CuAl2O4 (space group I41/amd)
functional: r2SCANh
maximum local magnetic moment: 0.76 μB
magnetization: 0.00 T
min(E_non-FM) − EFM: -3 meV per magnetic atom

SrGe2VO6 (space group C2/c)
functional: HSEsol
calculated minimum direct energy gap: 1.63 eV
crystallographic density Dx: 5.07 g/cc
E_hull (compound itself excluded from the hull): 45 meV/atom

SrY2ZnO5 (space group Pnma)
functional: DFT-r2SCAN
magnetization M: 0.00 μB/atom

Sr2RhO5 (space group P212121)
functional: DFT-r2SCAN
crystallographic density Dx: 5.53 g/cc
E_hull (compound itself excluded from the hull): 4 meV/atom
cohesive energy of the solid: 4.84 eV atom⁻¹

MnGaAlTe4 (space group Pmn21)
functional: DFT-HSE06
calculated minimum direct energy gap: 1.28 eV

LiTlS2 (space group P-3m1)
functional: HSE06 with spin-orbit coupling
offset of the lowest direct bandgap above the fundamental bandgap (HSE06 hybrid functional with spin–orbit interaction): 0.46 eV
Eg(HSE06) − Eg(HSE06+SOC): 0.00 eV

Y3Cu4 (space group R-3)
functional: DFT-r2SCAN
ΔHf: -0.18 eV atom⁻¹

Mg4VO5 (space group C2/c)
functional: r2SCAN+U
elastic shear modulus: 129 GPa
Young's modulus of elasticity: 308 GPa

Ni3TiO5 (space group P1)
functional: r2SCAN+U
ΔHf: -1.89 eV atom⁻¹

VCrCo2Si2 (space group Pmn21)
functional: r2SCAN+DMFT at 600 K with a fixed double counting, paramagnetic
PM-state E_gap (DMFT): 0.0 eV
DMFT persistent local moment: 1.42 μB

NiPdCu (space group I4mm), double counting: fixed, bands: r2scan, kelvin: 600
functional: r2SCAN+DMFT at 600 K with a fixed double counting, paramagnetic
PM-state E_gap (DMFT): 0.0 eV

Bi6Po2Te4Se3 (space group C2/m)
functional: r2SCAN+D4
atomic volume: 33.7 Å³ per atom